AgAuIn5Pd5 (Cm, #8), under biaxial strain of -0.5% in the (100) plane | DFT (PBEsol) | calculated E_g 0.00 eV
Ca2CdPBi (Cmc21), -2.25% uniaxial strain along [100], other dimensions held | GW (G₀W₀@r2SCAN) | calculated E_g 0.94 eV
Nb2Te6W (C2/m, #12) | TM | calculated E_g 0.00 eV
Li3SbO4 (lithium orthoantimonate) (I4/mmm, #139) | mBEEF | calculated E_g 2.57 eV
GaSn2Ti3Zr3 (P-62m, #189) | HISS+SOC | calculated E_g 0.00 eV
Sc3InGa2N6 (Amm2) | DFT (r2SCAN) | calculated E_g 1.22 eV
C5H5FIN (P21/m), at 3 GPa | HSE06+D3 | calculated E_g 2.87 eV
LaKF4 (P4/mmm) | DD-r2SCANH | calculated E_g 12.01 eV